Simulation summary

Compound; Space group; System; Method; Result
Ge3Sc2Se2Te4; R3m; -; rVV10; N(E) within ~0.4 eV of E_F 0.239 states/eV per atom
ordered Si0.5Sn0.5; P3m1; -1.2% biaxial strain in the (10-10) plane; r2SCAN; "N(E) within ~0.2 eV of E_F 0.144 states/eV per atom; elastic strain energy 2.721 meV per atom; direction-averaged in-plane stress σ_ip (positive for tension) -1.398 GPa"
Ag2FePd3; P4/mmm; -; WC; "N(E) within ~0.4 eV of E_F 0.666 states/eV per atom; spin polarisation near the Fermi level -47.30 %; largest local spin magnetic moment μ_spin 3.182 μB"
AuRhTi4; P4/mmm; -; PBEsol; lowest optical-branch frequency at the BZ center (negative for an imaginary mode) 76.01 cm^-1